First-principles data

| compound | space group | system | functional | remark | isotropic ¹⁹³Ir hyperfine coupling a [MHz] |
|---|---|---|---|---|---|
| InGaZnO4 | P2/m | Ir on Ga's site, Ga and Zn ordered in rows, charge +3, spin 1/2, about Cs symmetry, nucleus: Ir with 5 O at 1.79 to 2.04 Å, part of the defect and with the most spin | DFT-HSE06 | transition-metal guests' couplings missed their lab check; much of the isotropic part may be the PAW potential's error; the PAW potential made test molecules' isotropic parts too large; the orbital term is left out, and may be large; the isotropic part lacks core polarization; in a test radical the isotropic part was over 25% off the all-electron value | -70.1 |